* HgMoF6 (mercury molybdenum fluoride) in P63/mmc: HSE (remark: doubtful: it includes the strain energy of another functional's geometry) energy of formation -2.15 eV/atom
* RhNiAgRu3 in Amm2: BEEF-vdW energy of formation 0.48 eV/atom
* MnRh4CuGa2 intermetallic in P4/mmm: rMS-RPBEl (remark: doubtful: it includes the strain energy of another functional's geometry) energy of formation -0.52 eV/atom
* TiAgGe2 (titanium silver germanide) in P4/nmm: GGA-PBEsol energy of formation -0.30 eV/atom
* YAl3O6 (yttrium aluminum oxide) in R-3: LAK energy of formation -3.28 eV/atom
* TaPtS2Te2 in P2/m: r2SCAN+D3(BJ) energy of formation -0.53 eV/atom
* CuAgP2N4 in I-4: MACE-MPA-0 (machine-learned potential) energy of formation -0.11 eV/atom
* GeTe2 in I4/mcm: r2SCAN-L energy of formation 0.14 eV/atom
* Pt4AuCu5 intermetallic in P4/mmm: r²SCAN (remark: doubtful: it includes the strain energy of another functional's geometry) energy of formation -0.15 eV/atom
* GeSi5 in C222: LDA (remark: doubtful: it includes the strain energy of another functional's geometry) energy of formation 0.01 eV/atom
* Zn3Mg2S4Se in I-4m2: r²SCAN energy of formation -1.20 eV/atom
* MnAs2O6 in P-31m: N12 energy of formation -1.28 eV/atom
* Sn2CdBi2 in I4/mmm: vdW-DF3-opt1 (remark: doubtful: it includes the strain energy of another functional's geometry) energy of formation 0.15 eV/atom
* ZrMnGe (zirconium manganese germanide) in P-62m: r²SCAN (remark: doubtful: it includes the strain energy of another functional's geometry) energy of formation -0.69 eV/atom
* K2ZrTaS6 (potassium zirconium tantalum sulfide) in Fm-3m: MACE-MPA-0 (machine-learned potential) energy of formation -1.10 eV/atom
* CsBaHgBi intermetallic in F-43m: WC energy of formation -0.56 eV/atom
* Sr4In4AsP3 in Pm: GGA-PBEsol energy of formation -0.75 eV/atom
* ZrIr2SiGe in I4mm: vdW-DF-C09 (remark: doubtful: it includes the strain energy of another functional's geometry) energy of formation -0.69 eV/atom
* In2CuVS4 in Amm2: HSE (remark: doubtful: it includes the strain energy of another functional's geometry) energy of formation -0.57 eV/atom
* monoclinic copper germanium sulphide: r²SCAN energy of formation -0.42 eV/atom; vs measured: formation enthalpy = -213.7 kJ/mol (298 K, EMF)
* In2Pd6B in Fm-3m: LDA (remark: doubtful: it includes the strain energy of another functional's geometry) energy of formation -0.53 eV/atom
* PtVMoTe6 (platinum vanadium molybdenum telluride) in Cm: HSE (remark: doubtful: it includes the strain energy of another functional's geometry) energy of formation -0.40 eV/atom
* TaRu4Ge3 (tantalum ruthenium germanide) in I4/mmm: RPA@PBEsol (remark: doubtful: it includes the strain energy of another functional's geometry) energy of formation -0.30 eV/atom
* Pb3Zn2SeTe4 in R3m: HSE (remark: doubtful: it includes the strain energy of another functional's geometry) energy of formation -0.38 eV/atom